Simulation summary

HSEsol predicts that a (110) thin film of ThIrBi (t ≈ 7 Å, outermost Th atoms replaced with Y) (remark: doubtful: this k-mesh is coarse for a metal) has a work function Φ of 3.79 eV.
rev-vdW-DF2 predicts that the (010) face of Ca2In (Pnma, #62) (film thickness 10.6 Å) has a work function Φ of 3.20 eV.
DFT-HSE06 gives the (100) face of Ti4NbN4 (I4/m, #87) (film thickness 10.0 Å) a work function Φ of 2.77 eV.
r2SCAN+SOC gives the (110) surface of Pt5Cu (P4/mmm) (3.9 Å film) a work function Φ of 5.64 eV.